{"compound": "ZrHf2TiO8", "space_group": "#6", "method": "LDA", "energy of mixing from ZrTi3O8 and ZrHf3O8 in the Pm structure [meV/atom]": 6.495}